Calculated properties

| crystal | system | theory | remark | isotropic ¹⁷O hyperfine coupling [MHz] | principal ¹⁷O hyperfine value (smallest in size) [MHz] | principal ¹⁷O hyperfine value (middle in size) [MHz] | principal ¹⁷O hyperfine value (largest in size) [MHz] |
|---|---|---|---|---|---|---|---|
| amorphous InGaZnO4 of low density (5.53 g/cm³) | O atom (neighbours In at 2.07 Å (which has 4 O), In at 2.13 Å (5 O), In at 2.13 Å (5 O); 2.58 Å from the defect) at an O vacancy holding one H (charge 0; as H on metal; the missing O was bonded to 3 In and 1 Ga; nearest metals In at 1.9 Å, Zn at 2.1 Å, In at 2.3 Å, Ga at 3.0 Å and Ga at 3.5 Å) | LAK on r2SCAN geometries | not checked against measurements; a learned potential made the glass; this form is never the stable one in HSE06 | -94.0 | -84.0 | -84.0 | -114 |